{"compound": "hydrogen solute at the Σ11[1-10](332) symmetrical tilt grain boundary in face-centered cubic copper", "system": "1.20 nm² per solute atom", "method": "r²SCAN", "remark": "only its sign was checked against measurements", "Rice-Wang change in the work of separation per solute atom (negative if embrittling) (solute at its most stable site on either fracture surface) [eV]": -0.64, "change in the work of separation per area (solute at its most stable site on either fracture surface) [J/m²]": -0.09}
{"compound": "Ru on the Al site at the coincidence interface between NiAl(110) and Si-terminated 3C-SiC(111)", "system": "1 solute per 1.16 nm², 10:14 surface unit cell match, twist angle 10.9°, SiC strain 1.4% and -0.6%", "method": "r²SCAN", "remark": "this method missed its lab check; an idealized interface, with no sites tried inside the SiC", "Rice-Wang change in the work of separation per solute atom (negative if embrittling) (solute on the NiAl fracture surface) [eV]": 0.64, "change in the work of separation per area (solute on the NiAl fracture surface) [J/m²]": 0.09}
{"compound": "In at the Σ19 (116) symmetric tilt grain boundary about [1-10] in bcc Mo", "system": "0.61 nm² per solute atom", "method": "GGA-PBEsol", "remark": "only its sign in r2SCAN was checked against measurements", "Rice-Wang change in the work of separation per solute atom (negative if embrittling) (solute left where the cleavage finds it) [eV]": -0.93}
{"compound": "Te segregant at the coincidence interface between Cu(111) and β-Si3N4(0001)", "system": "1 solute per 0.50 nm², 9:1 surface unit cell match, twist angle 0°, Si3N4 strain -0.3% and -0.3%", "method": "RPBE", "remark": "the same calculation in r2SCAN missed its lab check; an idealized interface, with no sites tried inside the Si3N4; the conductor would break within itself first; the fracture surfaces are metastable; holds only for this coverage, as the guest rebuilds the face; includes a transfer of charge that parted faces wouldn't have", "Rice-Wang change in the work of separation per solute atom (negative if embrittling) (solute on the Si3N4 fracture surface) [eV]": -0.58}
{"compound": "In at the coincidence boundary between Cu (001) and TiN (001)", "system": "1 solute per 0.83 nm², 13:9 surface unit cell match, twist angle 33.7°, TiN strain 1.5% and 1.5%", "method": "r²SCAN", "remark": "this method missed its lab check; an idealized interface, with no sites tried inside the TiN", "Rice-Wang change in the work of separation per solute atom (negative if embrittling) (solute on the TiN fracture surface) [eV]": 1.21, "change in the work of separation per area (solute on the TiN fracture surface) [J/m²]": 0.23}
{"compound": "C at the Σ19 (116) symmetric tilt grain boundary about [1-10] in bcc W", "system": "0.62 nm² per solute atom", "method": "RPBE", "remark": "only its sign in r2SCAN was checked against measurements", "Rice-Wang change in the work of separation per solute atom (negative if embrittling) (solute left where the cleavage finds it) [eV]": -0.31}
{"compound": "Cu substituted for Si at the Σ3 (112)[1-10] STGB in cubic fluorite-type CoSi2", "system": "1.04 nm² per solute atom", "method": "RPBE", "remark": "not checked against measurements; the fracture surfaces are metastable", "Rice-Wang change in the work of separation per solute atom (negative if embrittling) (solute at its most stable site on either fracture surface) [eV]": -0.25}
{"compound": "germanium at the coincidence-lattice interface between Ru(0001) and the Ta-terminated (0001) face of WC-type TaN", "system": "1 solute per 1.01 nm², 16:13 surface unit cell match, twist angle 13.9°, TaN strain 2.2% and 2.2%", "method": "r²SCAN", "remark": "this method missed its lab check; an idealized interface, with no sites tried inside the TaN; the host has moments that may be an artifact; the conductor would break within itself first", "Rice-Wang change in the work of separation per solute atom (negative if embrittling) (solute on the TaN fracture surface) [eV]": -0.82, "change in the work of separation per area (solute on the TaN fracture surface) [J/m²]": -0.13}
{"compound": "Sb_Si substitutional defect at the coincidence-site interface of tetragonal-phase MoSi2(110) and N-terminated TiN(111)", "system": "1 solute per 0.71 nm², 4:9 surface unit cell match, twist angle 0.1°, TiN strain 0.9% and 0.6%", "method": "r²SCAN", "remark": "this method missed its lab check; an idealized interface, with no sites tried inside the TiN; the fracture surfaces are metastable", "Rice-Wang change in the work of separation per solute atom (negative if embrittling) (solute on the MoSi2 fracture surface) [eV]": -1.45, "change in the work of separation per area (solute on the MoSi2 fracture surface) [J/m²]": -0.33}
{"compound": "Ti_Si substitutional defect at the (101) twin boundary in MnP-type NiSi", "system": "1.01 nm² per solute atom", "method": "r²SCAN", "remark": "not checked against measurements; the fracture surfaces are metastable", "Rice-Wang change in the work of separation per solute atom (negative if embrittling) (solute at its most stable site on either fracture surface) [eV]": 0.28, "change in the work of separation per area (solute at its most stable site on either fracture surface) [J/m²]": 0.04, "free-surface segregation energy from a substitutional site in bulk NiSi (negative if bound) (solute at its most stable site on either fracture surface) [eV]": -0.75}
{"compound": "interstitial N at the coincidence interface of C54 TiSi2(001) with N-terminated wurtzite AlN(000-1)", "system": "solute density one per 0.79 nm², 4:9 coincidence cell, 0.1° rotation, AlN strained by 2.5% and 1.9%, cell setting with a shortest and c longest", "method": "RPBE", "remark": "the same calculation in r2SCAN missed its lab check; an idealized interface, with no sites tried inside the AlN; on the faces it's nearly two separate defects; the fracture surfaces are metastable; may depend strongly on the coverage; the conductor would break within itself first", "Rice-Wang change in the work of separation per solute atom (negative if embrittling) (solute on the TiSi2 fracture surface) [eV]": -0.69}
{"compound": "C in an interstitial site at the commensurate NiAl(110)/low-quartz SiO2(0001) interface with O termination on the SiO2 side", "system": "1 solute per 1.74 nm², 15:8 surface unit cell match, twist angle 30°, SiO2 strain 2.9% and 0.8%", "method": "RPBE", "remark": "the same calculation in r2SCAN missed its lab check; an idealized interface, with no sites tried inside the SiO2; the partner has distorted; the fracture surfaces are metastable; the conductor would break within itself first; the bare oxygen-rich face may have a lower form", "Rice-Wang change in the work of separation per solute atom (negative if embrittling) (solute on the NiAl fracture surface) [eV]": -0.38}